Formula, Case, Method, Remark, Result
MoSi2 growth on Si-terminated h-MoSi2(10-11) by thermal ALD with sequential MoI4 and SiH3Cl pulses, "doses: 10 Pa for 2 s then 100 Pa for 10 s, with 5 s purges", a mean-field microkinetic model on RPBE//rev-vdW-DF2 (worse than guessing on published processes), "this model missed its lab check; growth from the precursor alone may be false; saturation is unsure, as dense layers rebuild the surface; no growth of MoSi2; that may be false, as this functional puts deposition too far uphill; not yet steady", net number of Mo atoms deposited per unit area per cycle at 100 °C 0.026 atoms/nm²; net number of Si atoms deposited per unit area per cycle at 100 °C 0.010 atoms/nm²
"thermally activated (plasma-free) ALD of Mo5Si3 on Mo5Si3(110) with Si termination, half-cycles in the order Mo(C6H6)2, Si3H8", "doses: 10 Pa for 2 s then 100 Pa for 10 s, with 5 s purges", a mean-field microkinetic model on RPBE//rev-vdW-DF2 (worse than guessing on published processes), "this model missed its lab check; the model has no sink for the precursor's carbon, so any that stays limits growth; no growth of Mo5Si3; that may be false, as this functional puts deposition too far uphill", net number of Mo atoms deposited per unit area per cycle at 100 °C 0.00 atoms/nm²; net number of Si atoms deposited per unit area per cycle at 100 °C 0.00 atoms/nm²; net number of Mo atoms deposited per unit area per cycle at 200 °C 0.00 atoms/nm²; net number of Si atoms deposited per unit area per cycle at 200 °C 0.00 atoms/nm²; net number of Mo atoms deposited per unit area per cycle at 300 °C 0.00 atoms/nm²; net number of Si atoms deposited per unit area per cycle at 300 °C 0.00 atoms/nm²